Simulation summary

## monoclinic aluminum orthoniobate, Mn dopant on a Nb site, 1 in 6
HSE results
substitution energy E$_{sub}$: 6.79 eV

## Pb$_{4}$Cd$_{2}$Te$_{3}$Se$_{3}$ (space group C2, No. 5)
r²SCAN results
ΔE$_{f}$: -0.55 eV per atom

## CaPtAl (space group P-62m, No. 189)
PET-OMat-S (machine-learned potential) results
G$_{Hill}$: 30.52 GPa
Hill Young's modulus E$_{H}$: 81.70 GPa
elastic stiffness coefficient c$_{11}$: 112.9 GPa
elastic stiffness coefficient c$_{12}$: 67.41 GPa
elastic stiffness coefficient c$_{13}$: 66.67 GPa
elastic stiffness coefficient c$_{33}$: 133.6 GPa

## 6H-Ba$_{4}$Ta$_{2}$O$_{9}$ (space group P6$_{3}$/m, No. 176)
TPSS results
remark: doubtful: it includes the strain energy of another functional's geometry
ΔE$_{f}$: -3.02 eV per atom

## Hf2ZrIrN (space group Cmcm), Pb substituting for Ir, 1 in 6
HSE results
density of electronic states g(E) within roughly 0.4 eV on either side of the Fermi level: 0.392 states/eV per atom

## Ta$_{7}$Mo (space group Pmmm, No. 47), neutral Ta vacancy (site 4 of 5), 32-atom cell
r²SCAN results
maximum host-atom displacement Δr$_{max}$: 0.158 Å

## Sc$_{2}$IrCoGa$_{4}$ (space group Amm2, No. 38), (010) face, 6.1 Å film
HSE results
electron work function: 4.28 eV

## Ba$_{2}$Bi$_{2}$O$_{2}$Se$_{3}$ (space group C2/m, No. 12), Sn dopant on a Bi site, 1 in 6
SevenNet-l3i5 (machine-learned potential) results
substitution energy E$_{sub}$: -0.09 eV

## AgZn$_{2}$AlS$_{4}$ (space group I-42m, No. 121)
r²SCAN results
direction-averaged hole mass m$_{h}$ (harmonic mean): 0.720 m₀
G$_{Hill}$: 28.54 GPa
Hill Young's modulus E$_{H}$: 76.08 GPa
elastic stiffness coefficient c$_{11}$: 99.96 GPa
elastic stiffness coefficient c$_{12}$: 63.24 GPa
elastic stiffness coefficient c$_{13}$: 64.75 GPa

## Sc$_{2}$InS, thin (11-20)-oriented layer, about 9 Å thick (on the ordered crystal's own axes), with O for the outermost S
GGA-PBEsol results
mean nearest-neighbour (NN) spacing: 2.428 Å
thickness between the outermost atoms: 6.766 Å
nearest-neighbour separation between a substitutional atom and the host film: 2.072 Å

## Y$_{6}$In$_{2}$N (space group Fm-3m, No. 225), (111) face, 16.6 Å film
r²SCAN results
computed band gap: 0.00 eV

## L12 MnPt3 (space group Pm-3m), Ga substituting for Pt, 1 in 24
PET-OMat-S (machine-learned potential) results
substitution energy E$_{sub}$: -0.94 eV

## InAlPAs (space group Cm, No. 8), (010) face, 4.1 Å film
WC results
electron affinity (EA): 3.55 eV

## Mg$_{2}$AgAlTe$_{4}$ (space group I-42m, No. 121), Cd dopant on an Al site, 1 in 5
HSE results
remark: doubtful: it includes the strain energy of another functional's geometry
substitution energy E$_{sub}$: 1.54 eV

## Na$_{2}$CdSTe (space group P3m1, No. 156)
GGA-PBEsol results
direction-averaged hole mass m$_{h}$ (harmonic mean): 0.326 m₀
G$_{Hill}$: 13.97 GPa
Hill Young's modulus E$_{H}$: 35.94 GPa
elastic stiffness coefficient c$_{11}$: 55.70 GPa
elastic stiffness coefficient c$_{12}$: 27.95 GPa

## TaW$_{2}$Mo$_{2}$ (space group R-3m, No. 166), (0001) face, 4.6 Å film
HSE03 results
remark: doubtful: it includes the strain energy of another functional's geometry
specific surface energy: 3.18 J/m2

## TiV2Ir (space group F-43m), Nb substituting for V (next to 4 Ti and 4 V), 1 in 16
r²SCAN results
density of electronic states g(E) within roughly 0.4 eV on either side of the Fermi level: 0.816 states/eV per atom

## Sr2CaAu2 (space group P4/mbm)
LDA results
density of electronic states g(E) within roughly 0.4 eV on either side of the Fermi level: 0.576 states/eV per atom

## Pd$_{5}$BiAs (space group P4/mmm, No. 123), neutral Bi-on-Pd antisite (11-fold site), 28-atom cell
optB88-vdW results
density of electronic states g(E) within roughly 0.4 eV on either side of the Fermi level: 0.532 states/eV per atom

## Ba6RhPd2Au (space group R3), neutral Pd interstitial, 30-atom cell
r2SCAN+SOC results
density of electronic states g(E) within roughly 0.4 eV on either side of the Fermi level: 0.546 states/eV per atom

## half-Heusler TiNiGe, (110) face, 5.9 Å film
r2SCAN+rVV10 results
electron work function: 4.34 eV

## InCuFe$_{2}$Se$_{4}$ (space group I-42m, No. 121), neutral Fe vacancy, 32-atom cell
r²SCAN results
mean radial displacement of the defect's first coordination shell (positive outward): -0.078 Å
maximum host-atom displacement Δr$_{max}$: 0.109 Å

## BeGeN$_{2}$ (space group Pna2$_{1}$, No. 33), (010) face, 5.9 Å film
r2SCAN+rVV10 results
specific surface energy: 2.32 J/m2

## W5CrN6 (space group P3m1), neutral W vacancy (site 5 of 5), 48-atom cell
r²SCAN results
mean radial displacement of the defect's first coordination shell (positive outward): 0.037 Å
maximum host-atom displacement Δr$_{max}$: 0.250 Å